Calculated properties

SrPdP (11-20) surface [No. 194], 4.1 Å film; r²SCAN; mean distance to the nearest neighbour 2.541 Å; distance between the film's outermost nuclei 2.139 Å; shortest distance between two atoms 2.240 Å
V9Mo2 (110) surface [No. 12], 11.9 Å film; r²SCAN; mean distance to the nearest neighbour 2.480 Å; distance between the film's outermost nuclei 10.89 Å; shortest distance between two atoms 2.295 Å
Hf2PtAu [P21/m], (010) surface, 8.7 Å film; r²SCAN; mean distance to the nearest neighbour 2.674 Å; distance between the film's outermost nuclei 6.505 Å; shortest distance between two atoms 2.616 Å
Sc2SbTe (11-20) surface [No. 166], 6.2 Å film; r²SCAN; mean distance to the nearest neighbour 2.864 Å; distance between the film's outermost nuclei 4.491 Å; shortest distance between two atoms 2.777 Å
Ir4Zn5, (110) film, about 11 Å thick ({100} on the underlying cubic axes), with Cd for the outermost Zn; PBEsol; mean distance to the nearest neighbour 2.610 Å; height between the outermost atoms 10.51 Å; distance from a replaced site to the nearest atom of the rest of the film 2.814 Å
palladium (0001) surface [No. 166], 4.5 Å film; r²SCAN; mean distance to the nearest neighbour 2.749 Å; distance between the film's outermost nuclei 2.278 Å; shortest distance between two atoms 2.749 Å
SrPdSb (11-20) surface [No. 187], 4.5 Å film; r²SCAN; mean distance to the nearest neighbour 2.736 Å; distance between the film's outermost nuclei 3.147 Å; shortest distance between two atoms 2.585 Å
SnSi4C3Ge2 [Imm2], sheet, 2 layers; r2SCAN+rVV10; mean distance to the nearest neighbour 2.025 Å; height between the outermost atoms 28.11 Å; mean spacing of the layers 15.93 Å
LaScGa2 (110) surface [No. 225], 7.5 Å film; r²SCAN; mean distance to the nearest neighbour 2.979 Å; distance between the film's outermost nuclei 5.635 Å; shortest distance between two atoms 2.878 Å
SrCa2Zn2 (100) surface [No. 65], 4.4 Å film; r²SCAN; mean distance to the nearest neighbour 2.871 Å; distance between the film's outermost nuclei 2.421 Å; shortest distance between two atoms 2.477 Å
ilmenite cobalt titanate (0001) surface, 18.4 Å film; PBEsol; mean distance to the nearest neighbour 1.892 Å; distance between the film's outermost nuclei 16.73 Å; shortest distance between two atoms 1.824 Å
Au3InSb2 (110) surface [No. 139], 8.4 Å film; r²SCAN; mean distance to the nearest neighbour 2.768 Å; distance between the film's outermost nuclei 5.705 Å; shortest distance between two atoms 2.711 Å
InGaNAs [Pmc21], (110) surface, 16.4 Å film; r²SCAN; mean distance to the nearest neighbour 2.116 Å; distance between the film's outermost nuclei 15.32 Å; shortest distance between two atoms 1.822 Å
tin sesquiselenide (0001) surface [No. 167], 6.5 Å film; r²SCAN; mean distance to the nearest neighbour 2.740 Å; distance between the film's outermost nuclei 5.204 Å; shortest distance between two atoms 2.734 Å
TiMnIrGe (110) surface [No. 216], 4.2 Å film; PBEsol (remark: doubtful); mean distance to the nearest neighbour 2.464 Å; distance between the film's outermost nuclei 2.491 Å; shortest distance between two atoms 2.418 Å
CsAlSe2 [C2/c], (001) surface, 5.5 Å film; HSE06; mean distance to the nearest neighbour 2.631 Å; distance between the film's outermost nuclei 3.730 Å; shortest distance between two atoms 2.208 Å